Computed values

We ran r2SCAN + spin-orbit coupling on n-type conduction in scandium sesquitelluride (Sc₂Te₃) [R3̄] (remark: The undoped crystal's own electrons and holes change the coefficient by 10 μV/K or more up to 10¹⁹ per cm³ at 300 K, up to 10²⁰ at 600 K and up to 10²⁰ at 900 K, and the second set's often at heavier doping and lower temperature too. Those values, of which some even have their sign reversed, hang on the gap, and on giving electrons and holes the same relaxation time. r2SCAN usually makes a gap too narrow. HSE06 gives these bands a gap of 0.56 eV) and found that its highest power factor over relaxation time (300 K) is 25 ×10¹⁰ W/(m K² s), its highest power factor over relaxation time (600 K) is 34 ×10¹⁰ W/(m K² s) and its highest power factor over relaxation time (900 K) is 36 ×10¹⁰ W/(m K² s).